rev-vdW-DF2 predicts that the (10-10) surface of TaSi2 in P6422 (outer planes as cut: Si/Ta2/Si/Si2 at depths of 0.0/0.8/1.5/2.2 Å) (remark: not checked against measurements) has a surface energy (at mid-range chemical potentials) of 2.79 J/m^2, a surface energy (Si-poor limit) of 2.72 J/m^2 and a surface energy (Si-rich limit) of 2.86 J/m^2.
PBEsol gives Ta solute at the fcc Cu Σ3 (112)[1-10] STGB (with 1.6 solute atoms per square nanometre) (remark: the same calculation in r2SCAN missed its lab check) an impurity segregation energy at its preferred segregation site, relative to its preferred site in bulk copper (negative if bound) of -0.31 eV.
detailed balance with unit sticking on rev-vdW-DF2 gives atomic I adsorbed on Si-terminated IrSi(011) (axes b < a < c) (remark: this method missed its lab check on binding energies) a log10(k_des/s⁻¹) at 200 °C of -12.8, a log10(k_des/s⁻¹) at 300 °C of -8.2 and a log10(k_des/s⁻¹) at 400 °C of -4.9.
LDA on r2SCAN+rVV10 geometries gives a free-standing (001) film of 6 cation layers cut from polar orthorhombic (Pca21) HfO2 (polar axis c, 1×2 cell, with 2 × (OH⁻ added on the positive face and H⁺ added on the negative face), doped with 1 La for Hf and 1 interstitial H per 52 Å² cell, dopants in the outermost cation layer at the polarization's negative face) (remark: the same calculation in r2SCAN+rVV10 missed its lab check) an energy change on moving La from the middle of the film to the given site (negative if favorable) of -1.991 eV per La.